Simulation summary

We ran r²SCAN+rVV10 with HSE06 band edges on RbPaS<sub>3</sub> (space group No. 221) (remark: only lower bounds) and found that its p type limit above valence band is -0.17 eV and its n type limit below conduction band is -0.14 eV.
We ran DFT-r2SCAN on the (100) surface of C15 LaRh<sub>2</sub> (space group No. 227) (terminated by a half-occupied layer of La over 2 Rh) and found that its work function is 3.26 eV.
When the (010) surface of V<sub>2</sub>SiO<sub>4</sub> (space group No. 62) (terminated by a half-occupied layer of V over O, from the bulk band edges) is calculated with DFT-HSE06, the ionization potential is 4.19 eV.
When the (40-1) surface of Au<sub>3</sub>Sn<sub>2</sub>Sb<sub>2</sub> (space group No. 12) (terminated by Sn over Au) is calculated with r²SCAN+rVV10, the surface energy is 0.67 J/m².